Q: What does HSE06 give for the Hf–O complex (HfAl–ON) in wurtzite AlN (charge -1, spin 1/2, about Cs symmetry, nucleus: Al with 4 N at 1.86 to 1.90 Å, 3.32 Å from the atom with the most spin, mean of 2 alike) (remark: the sign means little, as η is near 1)?
A: The aluminum-27 nuclear quadrupole coupling eQV_zz/h is -1.87 MHz and the quadrupolar asymmetry parameter η<sub>Q</sub> is 0.97.

Task: estimate the DD-PBE0 on HSE06 geometries result for the C–La complex (CAl–LaAl) in alpha-Al<sub>2</sub>O<sub>3</sub> (charge -2, spin 1/2, about C1 symmetry, nucleus: Al with 6 O at 1.78 to 2.05 Å, 2.8 Å from the atom with the most spin).
Answer: aluminum-27 nuclear quadrupole coupling eQV_zz/h -4.79 MHz and spin-up minus spin-down electron count in the atom's Voronoi cell 0.010 electrons